| Crystal | Case | Theory | Remark | Ru 3d5/2 core-level binding energy relative to EF (calibrated against one experimental peak) [eV] | Ru 3d5/2 relative binding energy (substrate line set to zero) [eV] |
|---|---|---|---|---|---|
| clean Ru(0001) | surface Ru atom (bonded to 9 Ru, and to I of the adsorbate; level with the adsorbate-free surface's top heavy atom; one of 8 alike) beside intact adsorbed HfI4, θ = 0.99 nm⁻² | RPBE ΔSCF on r2SCAN+rVV10 geometries | its lab check passed, but had no case like this; partly dissociated, with a bond stretched by over 18% | 279.67 | -0.32 |